DFT results

According to HSE06 hybrid DFT, TlScF6 [R-3, rhombohedral] has a computed VBM–CBM gap of 6.04 eV.
According to PBEsol, MoSe2: monolayer MoSe2 with 3 H added and 2 Se removed, structure 70954f has a net change in energy since the start of -3.43 eV.
At the GGA-PBE level, BaTh2Au3Si3 (0001) [P-6m2, hexagonal] (a different cut) shows a surface energy σ of 0.88 J m-2.
At the PBEsol level, Al2O3: α-Al2O3 with 1 O and 1 H added, in charge state −1, structure db44da shows a net change in energy since the start of -0.15 eV.
According to r2SCAN+rVV10, K2MgCl4 [I4/mmm] has a net spin moment of 0.00 μB/atom.
At the r2SCAN+rVV10 level, Th2COSe [P3m1] shows a ρ of 9.24 g/cm³, a decomposition energy ΔE_d (compound minus competing phases) of 19 meV per atom and a cohesive energy of the solid of 7.39 eV/atom.
At the GGA-PBEsol level, EuF3 [P6_3/mmc, hexagonal] shows a Hubbard-I promotion energy of an f electron into empty conduction states of 9.6 eV.
According to r2SCAN meta-GGA, NiPtSn2 [P-3m1, trigonal] has a ρ of 10.96 g/cm³ and a decomposition energy ΔE_d (compound minus competing phases) of -25 meV per atom.
At the r2SCAN+rVV10 level, the (0001) surface of Cs2PbB6O12 [R-3c] shows a valence band maximum below the vacuum level of 5.73 eV.
According to the Bethe-Salpeter equation (on r2SCAN's bands), Li2PbZnO4 [I-4] (gap: HSE06) has a BSE-calculated electron–hole binding energy of the lowest-lying spin-singlet exciton of 0.244 eV, a first bright exciton energy above S_1 of 0.000 meV, an E(first non-dark singlet) − E(S_1) of 0.000 meV, a total oscillator strength of the lowest bright exciton of 0.69 per nm³, a first bright exciton's oscillator strength in its most strongly absorbed polarisation of 1.0 per nm³ and an exciton singlet–triplet splitting of 119.4 meV.
At the r2SCAN meta-GGA level, BaPaIr2 (001) [Pmmn, orthorhombic] shows a surface energy σ of 0.19 J m-2.
At the PBEsol level, Si: silicon with 1 B and 2 Zn added, and 1 Si removed, in charge state +1, structure 1e104b shows a net change in energy since the start of -2.56 eV.
According to r2SCAN+rVV10, Ca3Ir4Ge4 (110) [I-43m, cubic] has a surface energy σ of 1.53 J m-2.
According to r2SCAN+U, MnV2O7 [R-3, rhombohedral] has a net spin moment of 0.00 μB/atom.
At the r2SCAN meta-GGA level, the (10-17) surface of Nd4Ti3O12 [R-3] shows a surface energy σ of 1.22 J m-2.
As measured, SrRh2 (Fd-3m) has a density of 8.605 g/cm³ (Cu2Mg type (C15)). At the GGA-PBE level, C15 SrRh2 shows a ρ of 8.37 g/cm³, a decomposition energy ΔE_d (compound minus competing phases) of -153 meV per atom, a cohesive energy of the solid of 4.59 eV/atom and an electronic density of states at the Fermi level N(E_F) of 1.44 per eV per atom.